Formula & Case & Functional & Remark & Core-level O 1s binding-energy shift (relative to its element's mean in the defect-free film) [eV] \\
\hline
amorphous In-Ga oxide (In:Ga = 2:1) & O atom (neighbours Ga at 1.95 Å (which has 5 O), In at 2.11 Å (5 O), Ga at 2.17 Å (4 O), In at 2.26 Å (6 O); 2.43 Å from the defect) at an O vacancy with one H 2.8 Å away (charge -1; as H on metal; the missing O was bonded to 2 In and 2 Ga; the metals nearest to the vacant site are In at 1.8 Å, Ga at 1.9 Å, In at 2.2 Å, Ga at 2.5 Å and Ga at 3.6 Å) & HSE06 ΔSCF on r2SCAN geometries & not checked against measurements; a learned potential made the glass; metals trap two of the electrons, and in HSE06 such forms are almost never as stable as charge +1; includes a lasting rearrangement of the glass; without the cell's charged background, about 0.2 eV higher per unit of positive charge & -0.20 \\